Computed values

| Formula | System | Functional | Remark | net atomic charge on the attacked As (Bader) [e] | QTAIM charge of the leaving As atom [e] | Atoms-in-molecules (AIM) net charge of the molecule's attacking hydrogen [e] | Atoms-in-molecules (AIM) net charge of the transferred hydrogen [e] |
|---|---|---|---|---|---|---|---|
| amorphous As2Se3 | reaction As-As + H2 → As-H + H-As of one molecule with one As-As bond, at one 2.54 Å bond picked for a low transition state, with the attacked As bonded to 2 Se and 1 As, and the leaving As to 2 Se and 1 As at angles of 84° and 99° to the bond, in the product | r2SCAN+rVV10 | a learned potential made the glass | 0.60 | 0.59 | -0.23 | -0.25 |